crystal, case, method, remark, result
the reaction RuF2* → RuF* + F* on Al/Ru-terminated RuAl(110), -, RPBE//rev-vdW-DF2, -, energy barrier for the surface reaction from the adsorbed initial state 0.59 eV
reaction MoCp(CO)2(NO)* → MoCp(CO)(NO)* + CO* on Mo(321) precovered with 6.6 CO per nm², 1.67 nm² cell, optB88-vdW//rev-vdW-DF2, the same calculation in rev-vdW-DF2 missed its lab check on clean surfaces' barriers; the saddle has no imaginary mode on a rigid slab, "energy barrier for the surface reaction from the adsorbed initial state 0.36 eV; energy of the activated complex relative to the reactant in the gas phase -4.38 eV; TS energy shift, covered minus clean surface, gas-referenced 1.20 eV"
splitting of adsorbed SiBrCH₃ into adsorbed SiCH₃ and one bromine adatom on the silicon-terminated (210) face of HfSi (axis lengths b < c < a), -, RPBE//rev-vdW-DF2, "only an estimate, as no saddle converged; the top lies below the separated reactants or products", energy barrier for the surface reaction from the adsorbed initial state 0.06 eV
reaction Ir(hfac)(CO)2* → Ir(CO)2* + hfac* on Ir(111) precovered with 1.2 hfac per nm², "1.61 nm² cell, hfac: hexafluoroacetylacetonate", RPBE//rev-vdW-DF2, "the barrier may be too high, as the path starts above the reactants' lowest state; DFT didn't follow the whole path", energy barrier for the surface reaction from the adsorbed initial state 2.85 eV; energy of the activated complex relative to the reactant in the gas phase 2.36 eV
the reaction Al(C2H5)F2* → AlF2* + C2H5* on Al-terminated NiAl(100), -, rev-vdW-DF2, this method missed its lab check, energy barrier for the surface reaction from the adsorbed initial state 0.50 eV; energy of the activated complex relative to the reactant in the gas phase -2.06 eV
reaction Rh(cod)(Cp)* → Rh(cyclo[CCHCHCHCH])(cod)* + H* on Rh(111) precovered with 7.6 O per nm², "1.57 nm² cell, cod: 1,5-cyclooctadiene", r2SCAN+rVV10//rev-vdW-DF2, "the same calculation in rev-vdW-DF2 missed its lab check on clean surfaces' barriers; the layer rearranges into a higher form than its reference, and a lower one may exist; the layer has a lower arrangement that the search missed; the search may have missed a lower arrangement of the layer; the slab's lower magnetic state isn't used", energy barrier for the surface reaction from the adsorbed initial state 0.56 eV
reaction Co(Me-amd)2* → Co(Me-amd)* + Me-amd* on Co/Si-terminated CoSi(100) precovered with 2.6 N(CH3)2 per nm², "1.56 nm² cell, Me-amd: N,N'-dimethylacetamidinate", rev-vdW-DF2, this method missed its lab check on clean surfaces' barriers; a lower path may have been missed; DFT didn't follow the whole path, energy barrier for the surface reaction from the adsorbed initial state 0.19 eV; energy of the activated complex relative to the reactant in the gas phase -2.53 eV
the reaction PH3* → PH2* + H* on Co/Si-terminated CoSi2(110), -, RPBE//rev-vdW-DF2, -, energy barrier for the surface reaction from the adsorbed initial state 0.84 eV; energy of the activated complex relative to the reactant in the gas phase -0.07 eV
the reaction Al(CH3)2Cl* → Al(CH3)2* + Cl* on Al/Ir-terminated IrAl(110) precovered with 9.8 F per nm², 1.02 nm² cell, r2SCAN+rVV10//rev-vdW-DF2, "the same calculation in rev-vdW-DF2 missed its lab check on clean surfaces' barriers; the surface itself rearranges; the layer rearranges into a higher form than its reference, and a lower one may exist; an adsorbed state may be short-lived; it may split as it lands; the layer has a lower arrangement that the search missed; the saddle has no imaginary mode on a rigid slab; the search may have missed a lower arrangement of the layer; may include a further rebuilding of the surface", energy barrier for the surface reaction from the adsorbed initial state 0.05 eV
the reaction Al(CH3CH(CH2)CH3)(EtCp)* → Al(EtCp)* + CH3CH(CH2)CH3* on Al-terminated Ni2Al3(10-11), -, RPBE//rev-vdW-DF2, "an adsorbate's ring lies on the surface, and has nearly left its metal", energy barrier for the surface reaction from the adsorbed initial state 0.58 eV
elementary step CH₃N(C)CHCNC* + * → CH₃N(C)CHC* + CN* on Co(0001), -, r2SCAN+rVV10//rev-vdW-DF2, the same calculation in rev-vdW-DF2 missed its lab check, energy barrier for the surface reaction from the adsorbed initial state 0.49 eV
"loss of one F atom from adsorbed SiF₃I to the surface, forming SiF₂I* and F*, on Si-terminated Mo₅Si₃(110)", -, r2SCAN+rVV10//rev-vdW-DF2, the same calculation in rev-vdW-DF2 missed its lab check; the saddle is mainly another motion than the bond's breaking, energy barrier for the surface reaction from the adsorbed initial state 1.03 eV; energy of the activated complex relative to the reactant in the gas phase 0.62 eV